HSE06 predicts that orthorhombic Al₂As₃In₂P in Cmm2, orthorhombic ((001) in-plane biaxial strain of +3%) has a longest In–neighbour distance in the first coordination sphere of 2.634 angstrom and a strain along the (001) plane normal of -3.171 %.